When the Ag$_3$In(100) surface (Pmmn, No. 59) (4.7 Å thin film) is calculated with r²SCAN, the mean NN distance is 2.939 Å, the film thickness t from the outermost nuclear positions is 2.680 Å and the smallest interatomic separation is 2.922 Å.
We ran r²SCAN on the Au$_4$Cu$_4$In(100) surface (I4/m, No. 87) (8.0 Å thin film) and found that its mean NN distance is 2.574 Å, its film thickness t from the outermost nuclear positions is 6.944 Å and its smallest interatomic separation is 2.488 Å.
We ran PBEsol on the (110) surface of CeSb (Fm-3m) (11.1 Å film) and found that its mean NN distance is 3.095 Å, its film thickness t from the outermost nuclear positions is 8.942 Å and its smallest interatomic separation is 3.040 Å.
We ran r²SCAN on the Fe$_2$Ni$_3$Pt$_4$(110) surface (C2/m, No. 12) (10.2 Å thin film) and found that its mean NN distance is 2.515 Å, its film thickness t from the outermost nuclear positions is 8.912 Å and its smallest interatomic separation is 2.436 Å.
When a two-dimensional structure of I$_6$MgPb$_2$ (C2/m, No. 12) (2 monolayers) is calculated with HSE06+D3, the mean NN distance is 3.058 Å, the height difference Δz between the highest and lowest atoms is 11.11 Å and the average layer-to-layer distance is 7.237 Å.
We ran r²SCAN+D3(BJ) on a sheet of ZrNb2Te6 (C2/m) (2 layers) (remark: doubtful: the cells may differ in a second way, such as a distortion that only some of them made, so their differences needn't come from the stated change) and found that its mean NN distance is 2.810 Å.
When the CuNb$_2$Ti(110) surface (P4mm, No. 99) (4.6 Å thin film) is calculated with r²SCAN, the mean NN distance is 2.585 Å, the film thickness t from the outermost nuclear positions is 2.260 Å and the smallest interatomic separation is 2.566 Å.
We ran r²SCAN on the AlAsO$_4$(100) surface (P2$_1$, No. 4) (13.3 Å thin film) and found that its mean NN distance is 1.687 Å, its film thickness t from the outermost nuclear positions is 12.50 Å and its smallest interatomic separation is 1.658 Å.
We ran HSE06 on the F$_6$SrTe(100) surface (C2/m, No. 12) (8.9 Å thin film) and found that its mean NN distance is 2.050 Å, its film thickness t from the outermost nuclear positions is 8.134 Å and its smallest interatomic separation is 1.860 Å.
We ran r²SCAN on the MoPt$_2$(110) surface (Immm, No. 71) (9.0 Å thin film) and found that its mean NN distance is 2.639 Å, its film thickness t from the outermost nuclear positions is 6.792 Å and its smallest interatomic separation is 2.526 Å.
We ran r²SCAN+rVV10 on a two-dimensional structure of As$_2$CaGe$_2$ (R$\bar{3}$m, No. 166) (2 monolayers) and found that its mean NN distance is 2.657 Å, its height difference Δz between the highest and lowest atoms is 14.75 Å and its average layer-to-layer distance is 8.338 Å.
When the (100) surface of NbCuAl (I4mm) (8.6 Å film) is calculated with r²SCAN, the mean NN distance is 2.529 Å, the film thickness t from the outermost nuclear positions is 7.111 Å and the smallest interatomic separation is 2.444 Å.
When the CrRh(100) surface (Cmmm, No. 65) (11.4 Å thin film) is calculated with r²SCAN (remark: doubtful), the mean NN distance is 2.353 Å, the film thickness t from the outermost nuclear positions is 10.68 Å and the smallest interatomic separation is 2.113 Å.
When the Au$_2$CuTi(110) surface (P4/mmm, No. 123) (4.2 Å thin film) is calculated with r²SCAN, the mean NN distance is 2.658 Å, the film thickness t from the outermost nuclear positions is 2.292 Å and the smallest interatomic separation is 2.631 Å.
We ran PBEsol on the CoMnNi$_2$(100) surface (I4/mmm, No. 139) (5.2 Å thin film) and found that its mean NN distance is 2.430 Å, its film thickness t from the outermost nuclear positions is 3.604 Å and its smallest interatomic separation is 2.398 Å.
We ran rVV10 on a two-dimensional structure of GdTe$_3$ (Cmcm, No. 63) (1-layer-thick film) and found that its mean NN distance is 3.179 Å, its height difference Δz between the highest and lowest atoms is 9.298 Å and its cell length a is 4.402 Å.
We ran HSE06 on the Cd$_2$O$_4$Sn(010) surface (C2/m, No. 12) (8.2 Å thin film) and found that its mean NN distance is 2.049 Å, its film thickness t from the outermost nuclear positions is 7.279 Å and its smallest interatomic separation is 1.930 Å.
We ran r²SCAN on the AlNi$_2$V(110) surface (Fm$\bar{3}$m, No. 225) (8.1 Å thin film) and found that its mean NN distance is 2.390 Å, its film thickness t from the outermost nuclear positions is 6.286 Å and its smallest interatomic separation is 2.368 Å.
When the Au$_5$Cu$_3$(110) surface (P4/mmm, No. 123) (8.0 Å thin film) is calculated with r²SCAN, the mean NN distance is 2.640 Å, the film thickness t from the outermost nuclear positions is 6.133 Å and the smallest interatomic separation is 2.615 Å.
We ran PBEsol on the (10-10) surface of Sr6ZnBi2 (P-62m) (15.3 Å film) and found that its mean NN distance is 3.357 Å, its film thickness t from the outermost nuclear positions is 13.70 Å and its smallest interatomic separation is 3.271 Å.
When the (110) surface of TiTaMn (I4mm) (10.7 Å film) is calculated with r²SCAN, the mean NN distance is 2.510 Å, the film thickness t from the outermost nuclear positions is 8.493 Å and the smallest interatomic separation is 2.477 Å.
We ran r²SCAN on the C$_3$Nb$_2$Zr$_2$(001) surface (C2/m, No. 12) (10.7 Å thin film) and found that its mean NN distance is 2.164 Å, its film thickness t from the outermost nuclear positions is 8.950 Å and its smallest interatomic separation is 2.028 Å.
We ran r²SCAN on the AlLa$_2$Pd$_6$(10$\bar{1}$1) surface (R$\bar{3}$m, No. 166) (9.6 Å thin film) and found that its mean NN distance is 2.590 Å, its film thickness t from the outermost nuclear positions is 7.523 Å and its smallest interatomic separation is 2.456 Å.
When the IO$_6$PtRb(11$\bar{2}$0) surface (P312, No. 149) (5.2 Å thin film) is calculated with HSE06, the mean NN distance is 1.921 Å, the film thickness t from the outermost nuclear positions is 4.638 Å and the smallest interatomic separation is 1.767 Å.